formula & symmetry & theory & V/N [Å3/atom] \\
\hline
vanadium cobalt germanide (V$_6$Co$_{16}$Ge$_7$) & No. 225 & DFT-PBE & 12 \\
zirconium vanadium nitride (ZrVN$_2$) & No. 187 & SevenNet-0 (machine-learned potential) & 10 \\